First-principles data

Formula, Space group, System, Method, Formation energy [eV/atom], expt.
Ni2MoWP4, P-6m2, -, r2SCAN, -0.57, -
MoCr3Mn2O8, R-3m, -, r2SCAN+U, -2.24, -
ScFeO3, Pnma, -, r2SCAN+U, -2.77, -
B19 IrMo, -, -, r2SCAN, -0.34, -
Sr5Pd2Pb, I4/mcm, -, r2SCAN, -0.59, -
MoVN2, P6_3/mmc, -, PBE, -0.78, -
NaH2PO4, Cc, -, r2SCAN+rVV10, -1.95, NaH2PO4 (P21/c): formation enthalpy = -1536.8 kJ/mol (298 K)
ZrPd2F8, I422, NSP calculation, r2SCAN, -2.50, -
NO2, P1, NSP calculation, r2SCAN+rVV10, -0.14, -
OsUNaO6, P-31c, -, r2SCAN, -2.20, -
RuTa2B2, P4/mnc, -, PBE, -0.68, -
KZnAs, P63/mmc, -, r2SCANh, -0.62, -